{"formula": "TiCo2IrSi5", "sg": "#156", "case": "-0.5% equibiaxial strain in (0001)", "xc": "PBEsol", "density of states within about 0.2 eV of the Fermi level [states/eV per atom]": 0.550, "energy relative to the unstrained cell [meV/atom]": 0.664, "mean in-plane stress, positive in tension [GPa]": -1.072}
{"formula": "FeIr2Co", "sg": "#59", "xc": "MS-B86bl", "density of states within about 0.2 eV of the Fermi level [states/eV per atom]": 0.944, "spin polarisation near the Fermi level [%]": 42.20, "largest spin moment on one atom [μB]": 2.389}
{"formula": "NbN (niobium(III) nitride)", "sg": "#225", "xc": "HSE06", "remark": "doubtful", "density of states within about 0.2 eV of the Fermi level [states/eV per atom]": 0.391}
{"formula": "Co2AuSn4", "sg": "#166", "case": "at a pressure of 5 GPa", "xc": "PBEsol", "density of states within about 0.2 eV of the Fermi level [states/eV per atom]": 0.472}
{"formula": "NiAs-type BeTe", "sg": "P63/mmc", "xc": "r²SCAN", "density of states within about 0.2 eV of the Fermi level [states/eV per atom]": 0.143}
{"formula": "Mg2Lu2Pt3", "sg": "#166", "case": "at the lattice parameters of Mg2Sc2Pt3", "xc": "r²SCAN", "density of states within about 0.2 eV of the Fermi level [states/eV per atom]": 0.429}
{"formula": "MgCu2-type ScAl2", "xc": "PBEsol", "density of states within about 0.2 eV of the Fermi level [states/eV per atom]": 0.631}
{"formula": "Hf5Zn2Al", "sg": "#139", "xc": "PBEsol", "density of states within about 0.2 eV of the Fermi level [states/eV per atom]": 0.824, "shear modulus (Hill average) [GPa]": 50.40, "Young's modulus (Hill average) [GPa]": 132.2, "elastic constant C11 [GPa]": 172.2, "elastic constant C12 [GPa]": 81.08, "elastic constant C13 [GPa]": 100.7}
{"formula": "NiAuSn6", "sg": "R-3", "xc": "HISS", "density of states within about 0.2 eV of the Fermi level [states/eV per atom]": 0.277}
{"formula": "Ti2PtSe6", "sg": "#12", "case": "at a pressure of 6 GPa", "xc": "HSE06+D3(BJ)", "density of states within about 0.2 eV of the Fermi level [states/eV per atom]": 0.066}
{"formula": "In2Ga2BAs5", "sg": "#160", "case": "-1.5% equibiaxial strain in (0001)", "xc": "r²SCAN", "density of states within about 0.2 eV of the Fermi level [states/eV per atom]": 0.029, "energy relative to the unstrained cell [meV/atom]": 4.806, "mean in-plane stress, positive in tension [GPa]": -2.231}
{"formula": "Fe3Co3Ni4", "sg": "#156", "xc": "LDA", "density of states within about 0.2 eV of the Fermi level [states/eV per atom]": 1.394, "spin polarisation near the Fermi level [%]": -23.51, "largest spin moment on one atom [μB]": 1.953}